Calculated properties

With HSE06-D3(BJ)//r²SCAN+rVV10, we obtain for the ligand transfer O* + BF3 → O-BF2* + F*, which hands F to a top Si atom (originally bonded to 4 O) on amorphous SiO2 with a free OH coverage of 1.4 per nm² (surface unit cell of 1.45 nm²) (remark: not checked against measurements; one patch of a glass that a learned potential made; the site is in a strained three-membered ring; the surface is metastable, as it has a lower form) an intrinsic barrier from the adsorbed state of 0.31 eV, a ΔETS (relative to the separated reactants) of -0.15 eV, a reverse barrier of 1.74 eV and an overall activation barrier (maximum energy increase from any state to a subsequent one) of 0.31 eV.